compound, symmetry, system, theory, remark, ΔEf [eV]
Ca3Au2Zn9, C2/m, "neutral Ca vacancy (next to 2 Au and 14 Zn), 28-atom cell, from the pure elements", DFT (PBEsol), -, 2.63
Hf2Zr2TiSe10, "P3m1, No. 156", "point defect V_Se⁰ (site 10 of 10), pure-element reservoirs, 45-atom supercell", r2SCAN+D3(BJ), -, 4.09
RbBe4As3, P4/mmm, "neutral As vacancy (4-fold site), 32-atom cell, from the pure elements", DFT-LDA, doubtful: it includes the strain energy of another functional's geometry, 3.68
Ca6InO8, "Fm-3m, No. 225", "point defect V_Ca⁰, pure-element reservoirs, 30-atom supercell", DFT (PBEsol), -, 9.23